Simulation summary

With HSE06 on r²SCAN+rVV10 geometries, we obtain for polar o-ZrO2 with 3.12% of the cations replaced by Zn and 1.56% of the O sites left vacant as compensation (σ = 0, Zr31ZnO63 SQS (one configuration), lowest path found for P reversal of 32 f.u., no constraint on the path) (remark: not checked against measurements) an energy barrier to polarisation reversal, ΔEb of 24.9 meV per formula unit.